Simulation summary

Task: estimate the PBEsol result for Fe6AlSi (P4/mmm) (remark: without LO-TO splitting).
Answer: highest phonon wavenumber at q = 0 (without LO–TO splitting) 370 cm-1

Q: What does PET-OMat-S (machine-learned potential) give for IrNi3Ag6Al2 (#156) (remark: without LO-TO splitting)?
A: The highest phonon wavenumber at q = 0 (without LO–TO splitting) is 278 cm-1.

Task: estimate the SevenNet-0 (machine-learned potential) result for NiZn7 (Fm-3m) (remark: without LO-TO splitting).
Answer: highest phonon wavenumber at q = 0 (without LO–TO splitting) 204 cm-1

Q: What does PET-OMat-S (machine-learned potential) give for TiRhPdGa (#216) (remark: without LO-TO splitting)?
A: The highest phonon wavenumber at q = 0 (without LO–TO splitting) is 204 cm-1.

Task: estimate the MEAM (force field) result for Mn2Fe2Ni3 (#44) (remark: without LO-TO splitting).
Answer: highest phonon wavenumber at q = 0 (without LO–TO splitting) 291 cm-1

Q: What does SevenNet-l3i5+D3(BJ) (machine-learned potential) give for BiTeF (P3m1) (remark: without LO-TO splitting)?
A: The highest phonon wavenumber at q = 0 (without LO–TO splitting) is 195 cm-1.

Task: estimate the MACE-MPA-0 (machine-learned potential) result for Ba2MgCd4Al3 (#115) (remark: without LO-TO splitting).
Answer: highest phonon wavenumber at q = 0 (without LO–TO splitting) 200 cm-1

Task: estimate the PET-OMAD-S (machine-learned potential) result for TlPbSbBr6 (#149) (remark: without LO-TO splitting).
Answer: highest phonon wavenumber at q = 0 (without LO–TO splitting) 146 cm-1

Q: What does r2SCAN give for uranium borocarbide (UBC) (#63) (under biaxial strain of +2.4% in the (001) plane, other dimensions fixed) (remark: without LO-TO splitting)?
A: The highest phonon wavenumber at q = 0 (without LO–TO splitting) is 904 cm-1.

Task: estimate the PET-OMat-S+D3(BJ) (machine-learned potential) result for Ba5MgTe5S (Cm) (remark: without LO-TO splitting).
Answer: highest phonon wavenumber at q = 0 (without LO–TO splitting) 221 cm-1

Q: What does rev-vdW-DF2 give for LiH3NCl (P21) (remark: without LO-TO splitting)?
A: The highest phonon wavenumber at q = 0 (without LO–TO splitting) is 3427 cm-1.

Task: estimate the PBEsol result for Ba2BiAsO6 (Fm-3m) (remark: without LO-TO splitting).
Answer: highest phonon wavenumber at q = 0 (without LO–TO splitting) 679 cm-1

Task: estimate the MACE-MPA-0 (machine-learned potential) result for Mo2RhCo (#123) (remark: without LO-TO splitting).
Answer: highest phonon wavenumber at q = 0 (without LO–TO splitting) 206 cm-1

Task: estimate the SevenNet-0+D3(BJ) (machine-learned potential) result for Zn2AlNS2 (#36) (remark: without LO-TO splitting).
Answer: highest phonon wavenumber at q = 0 (without LO–TO splitting) 688 cm-1

Task: estimate the SevenNet-l3i5 (machine-learned potential) result for WCrPt2 (#65) (remark: not the ground state; without LO-TO splitting).
Answer: highest phonon wavenumber at q = 0 (without LO–TO splitting) 240 cm-1

Q: What does PET-OMAD-S (machine-learned potential) give for Ti8PdAuZn2 (I4/mmm) (remark: without LO-TO splitting)?
A: The highest phonon wavenumber at q = 0 (without LO–TO splitting) is 290 cm-1.

Task: estimate the PET-OMAD-S+D3(BJ) (machine-learned potential) result for C10H4N2S2 (P-1) (at 4 GPa) (remark: without LO-TO splitting).
Answer: highest phonon wavenumber at q = 0 (without LO–TO splitting) 3148 cm-1

Task: estimate the PBEsol result for Ca2Ni3 (#164) (remark: without LO-TO splitting).
Answer: highest phonon wavenumber at q = 0 (without LO–TO splitting) 296 cm-1

Q: What does EAM (force field) give for Cu2Co2Al7 (#12) (remark: doubtful: it relaxed to a cell whose proportions differ from the given one's by over 8%; without LO-TO splitting)?
A: The highest phonon wavenumber at q = 0 (without LO–TO splitting) is 332 cm-1.

Q: What does MACE-MPA-0 (machine-learned potential) give for Pt2Pd2GeSi3 (#6) (remark: without LO-TO splitting)?
A: The highest phonon wavenumber at q = 0 (without LO–TO splitting) is 342 cm-1.

Task: estimate the PET-OMat-S (machine-learned potential) result for Li2GeTe3 (Imm2) (remark: without LO-TO splitting).
Answer: highest phonon wavenumber at q = 0 (without LO–TO splitting) 324 cm-1

Task: estimate the PET-OMat-S+D3(BJ) (machine-learned potential) result for Ba4Au2AsP (#10) (remark: without LO-TO splitting).
Answer: highest phonon wavenumber at q = 0 (without LO–TO splitting) 203 cm-1

Task: estimate the PET-OMat-S (machine-learned potential) result for Hf6Al2PN (#12) (remark: without LO-TO splitting).
Answer: highest phonon wavenumber at q = 0 (without LO–TO splitting) 542 cm-1

Q: What does PET-OMat-S (machine-learned potential) give for Mo5Al2C2N (#166) (remark: without LO-TO splitting)?
A: The highest phonon wavenumber at q = 0 (without LO–TO splitting) is 639 cm-1.